crystal & symmetry & theory & calculated band gap Eg [eV] \\
\hline
Cu2CdGeSeSTe2 & Cm & DFT-HSE06 & 0.7 \\